Computed values

4H-CSi, Ge_Si-Ti_Si associate, at the h site of Si and the k site of Si, spin moment 0 μB in charge state 0 and 1 μB in charge state -1; r2SCAN meta-GGA (remark: the pair isn't bound at some charges; one charge would lose its carrier to a band; such barriers missed their lab check, and real ones can be far lower); classical e⁻ capture barrier (CCD curve crossing, q_initial = 0): 0.16 eV; Marcus activation energy for electron capture by the defect in charge state 0: 0.16 eV
α-Al2O3 in R-3c, Au_Al, spin magnetic moments of 1 and 0 μB in charge states -1 and -2, respectively; HISS (remark: from an extrapolated curve; such barriers missed their lab check, and real ones can be far lower); classical activation energy for hole capture at charge -2, from the CC diagram: 2.31 eV
monoclinic HfO2, S_O-H_i associate, O site in a shell of 3 Hf, mean radius 2.08 Å, charge states +2 and +1 with net moments of 1 μB and 0 μB respectively; DD-r2SCAN (remark: it has rearranged away from the named sites; one charge is never the lowest (negative U); the host also self-traps holes; such barriers missed their lab check, and real ones can be far lower); classical activation energy for hole capture at charge +1, from the CC diagram: 0.14 eV; hole capture barrier from Marcus theory (initial charge state +1): 0.04 eV
diamond cubic Si in Fd-3m, Al_Si-O_i associate, spin magnetic moments of 0 and 1 μB in charge states +1 and 0, respectively; HISS (remark: one charge is never the lowest (negative U); one vibration describes it poorly; from an extrapolated curve; such barriers missed their lab check, and real ones can be far lower); classical e⁻ capture barrier (CCD curve crossing, q_initial = +1): 0.01 eV; Marcus activation energy for electron capture by the defect in charge state +1: 0.00 eV; hole capture barrier from Marcus theory (initial charge state 0): 0.07 eV